DFT results

crystal, symmetry, system, functional, net magnetic moment [μB per atom]
triclinic sodium manganese dioxide, No. 2, +0.5% [001] uniaxial strain, vdW-DF, 0.00
cubic CuCo, No. 221, -, GGA-PBE, 0.73